{"formula": "α-quartz SiO2(10-10) with 7.6 vicinal silanols per nm²", "case": "band of the O-H stretch of hydrogen-bonded OH bonded to Si (5 modes per cell), cell area 1.3 nm²", "xc": "r2SCAN+rVV10", "remark": "such values missed their lab check in r2SCAN+rVV10", "ω_harm (lowest mode of the band) [1/cm]": 3394, "highest harmonic frequency in the band [1/cm]": 3415}